Calculated properties

[MACE-MPA-0 (machine-learned potential)] trigonal Mg3AsP (space group P3m1, no. 156), superlattice, 1/1 stacking: cell volume per atom = 21 Å³ per atom
[RPBE+D3] SnTe2, sheet, two layers, parallel, Te over Te (remark: doubtful): average DOS within approximately ±0.2 eV of the Fermi level = 0.463 states/eV per atom
[DFT (PBEsol)] Rb4KNaAu2O2 (space group P4/mmm), 2 + 2 superlattice: formation energy per atom = -0.7 eV/atom
[SCAN] tungsten disulphide, two-dimensional crystal, 2L, θ = 180°, S atop W: ionization energy = 5.6 eV
[DFT (PBEsol)] MoSe2, sheet, two layers, parallel, Se over Mo (remark: doubtful): EA = 4.0 eV
[DFT (PBE)] hexagonal Pt2SrBaAs2 (space group P-6m2, no. 187), superlattice, 2/2 stacking (remark: doubtful: it includes the strain energy of another functional's geometry): formation energy per atom = -0.9 eV/atom
[HSEsol] GaTe, sheet, two layers, turned 180°, Te over a hollow: EA = 3.8 eV
[DFT (PBEsol)] tetragonal Zn3SSe2 (space group I-4m2, no. 119): hole conductivity effective mass (directional harmonic mean) = 0.272 mₑ